formula	case	method	remark	closest C(ads)–Ru(surf) contact [Å]	closest H(ads)–Ru(surf) contact [Å]	closest I(ads)–Ru(surf) contact [Å]	d_max(C-H) within the adsorbate [Å]	carbon–carbon bond length in the adsorbate [Å]	C-I bond length of the adsorbed species [Å]
CH2CH2I on CO-precovered Ru(0001) (9.8 CO/nm²)	1.02 nm² cell	rev-vdW-DF2	an adsorbed state may be short-lived	2.18	1.85	2.78	1.16	1.51	2.16